First-principles data

MgS in P6_3mc, no. 186 | DFT (PBEsol) | relative energy vs. the P42/mnm polymorph: -22.70 meV/atom